Ge(001)-(2×1):Cl, reaction PH3(g) + Cl* → PH2* + HCl(g) (exchange with a surface group; the two bonds swap partners) at a surface Ge atom, 2.56 nm² slab cell by r2SCAN+rVV10 -> P-Ge bond length of the newly formed bond in the product 2.32 angstrom